Ag12AuV11F72 [P2/m] by DFT-HSE06 -> calculated energy gap 1.93 eV
Li1 Pt2 [P-3m1] by r²SCAN+D4 -> calculated energy gap 0.00 eV
As2 Cd4 Cs5 I3 Te2 [Pmmm] by r²SCAN+rVV10 -> calculated energy gap 1.46 eV
Ba1 Gd3 O13 Si3 Y1 [P6_3] by DFT-HSE06 -> calculated energy gap 6.39 eV
Na21Sr2O(CN2)11(NH2) [P1] by DFT-HSE06 -> calculated energy gap 4.26 eV
Cu7MgMo3O16(SO4) [Pm] by DFT-HSE06 -> calculated energy gap 3.18 eV
O8 Sr6 Zr1 [Fm-3m] by PBE0 -> calculated energy gap 6.04 eV
HgCl2 [P42/mnm] by an optimally tuned hybrid with spin-orbit coupling -> calculated energy gap 4.65 eV [expt.: HgCl2 (Pnma): band gap 4.4 eV]
Al2 N3 Y1 [Cmc2_1] by r²SCANh -> calculated energy gap 3.32 eV
Be8 S5 Se3 [Cm] by DFT-HSE06 -> calculated energy gap 4.25 eV
ZnAl2As2Te [Cc] by DFT-HSE06 -> calculated energy gap 2.24 eV
Co2 Ge3 O12 Sb1 [Cmm2] by r²SCAN+U -> calculated energy gap 0.82 eV
B4 Ca1 Mo1 [Pbam] by DFT-r2SCAN -> calculated energy gap 0.00 eV
O5 Sr3 Zr1 [P4/mbm] by r²SCAN+rVV10 -> calculated energy gap 4.12 eV
Be1 Ge1 Rb2 Se2 Te2 [C2/c] by DFT-HSE06 -> calculated energy gap 1.94 eV
Ga3 Ge4 Ru4 [P-4c2] by DFT-r2SCAN -> calculated energy gap 0.00 eV
MgHfF6 [R-3] by DFT-HSE06 -> calculated energy gap 9.91 eV
Al1 Cd2 Li1 Mg2 Te6 [C222] by HSE06+D3 -> calculated energy gap 2.70 eV
Ba3 O9 Te2 [R-3c] by DFT-HSE06 -> calculated energy gap 4.68 eV
spinel Y2ZnSe4 by DFT-HSE06 -> calculated energy gap 1.06 eV
alpha-Y2Si2O7 by PBE0 -> calculated energy gap 7.31 eV
K2 Pd3 Se6 Sn1 [R-3m] by DFT-r2SCAN -> calculated energy gap 0.70 eV
B3 Cs1 H1 [I4/mmm] by DFT-HSE06 -> calculated energy gap 1.12 eV
Cl8 In2 Mg3 [P6_3mc] by DFT-HSE06 -> calculated energy gap 4.26 eV